compound; space group; case; method; remark; specific surface energy [J/m^2]
CoPd; P-3m1; (10-10) surface, 6.8 Å film; vdW-DF2; doubtful: it includes the strain energy of another functional's geometry; 1.11
In2GaSb3; P3m1; (11-20) surface, 4.5 Å film; DFT-PBE; doubtful: it includes the strain energy of another functional's geometry; 0.32
orthorhombic Ir₂Se₃ (010) surface; Pbcn; 6.3 Å thin film; DFT-PBEsol; -; 1.18
Al2Si2O7; C2/c; (001) surface, 8.8 Å film; DFT-PBE; doubtful: it includes the strain energy of another functional's geometry; 1.39
rhombohedral VNbC₂ (101̄0) surface; R3̄m; 5.3 Å thin film; BLYP; doubtful: it includes the strain energy of another functional's geometry; 2.58
tetragonal ScAlN₂ (110) surface; P4/mmm; 17.2 Å thin film; SevenNet-l3i5 (machine-learned potential); -; 0.83
Heusler Co₂MnGa (110) surface; -; 8.1 Å thin film; MACE-MPA-0 (machine-learned potential); -; 1.98
W2MoSi6; Fmmm; (110) surface, 7.8 Å film; PET-MAD-S 1.6 (machine-learned potential); -; 2.52